TM gives the point defect v_{Al} (q = 0) in AlGaS₂Se in Cm, monoclinic (30-atom supercell, referenced to the pure elements) (remark: doubtful: it includes the strain energy of another functional's geometry) a defect formation energy of 4.94 eV.

r²SCAN+D4+SOC gives the point defect Nᵢ (q = 0) in Sr₁₀Si₁₀O in C2/m, monoclinic (42-atom supercell, referenced to the pure elements) (remark: doubtful: it includes the strain energy of another functional's geometry) a defect formation energy of -1.35 eV.

DFT-PBEsol gives the point defect Mnᵢ (q = 0) in MnCaOS in Cmc2₁, orthorhombic (32-atom supercell, referenced to the pure elements) (remark: not the ground state) a defect formation energy of 2.91 eV.

DFT-PBEsol gives a neutral Ge vacancy (next to 2 Ni and 7 Pt) in Pt5NiGe3 in Cm (27-atom cell, from the pure elements) a defect formation energy of 2.44 eV.

DFT-r2SCAN predicts that a neutral Sn vacancy (next to 1 Ni, 4 Pd and 4 Sn) in Pd3NiSn6 in P21/c (40-atom cell, from the pure elements) has a defect formation energy of 1.13 eV.

PET-OMAD-S (machine-learned potential) predicts that the point defect Hg_{Zn} (q = 0) (site 3 of 3) in Zn₃Hg₃S₂Se₄ in P3m1, trigonal (48-atom supercell, referenced to the pure elements) has a defect formation energy of 1.04 eV.

DFT-HSE06 gives the point defect v_{Zn} (q = 0) (site 2 of 7) in Zn₇S₆Se in R3m, rhombohedral (42-atom supercell, referenced to the pure elements) (remark: doubtful: it includes the strain energy of another functional's geometry) a defect formation energy of 5.14 eV.

DFT-PBEsol predicts that the point defect v_{N} (q = 0) in Ca₂N in R3̄m, rhombohedral (N-rich limit, 36-atom supercell) has a defect formation energy of 2.56 eV.

DFT-r2SCAN predicts that the point defect Liᵢ (q = 0) in GaIn₅N₄As₂ in Cm, monoclinic (24-atom supercell, referenced to the pure elements) has a defect formation energy of -0.01 eV.

r²SCAN+SOC gives the point defect v_{Ir} (q = 0) in Ir₂SrB₂ in Fddd, orthorhombic (30-atom supercell, referenced to the pure elements) (remark: doubtful: it includes the strain energy of another functional's geometry) a defect formation energy of 2.90 eV.

DFT (LDA) predicts that a neutral O interstitial in TiAl7 in Fm-3m (32-atom cell, Al-rich) (remark: doubtful: it includes the strain energy of another functional's geometry) has a defect formation energy of -4.14 eV.

N12 predicts that the point defect v_{O} (q = 0) (site 1 of 5) in NiBa₂Te₄O₁₀Cl₂ in P1̄, triclinic (38-atom supercell, referenced to the pure elements) (remark: doubtful: it includes the strain energy of another functional's geometry) has a defect formation energy of 2.83 eV.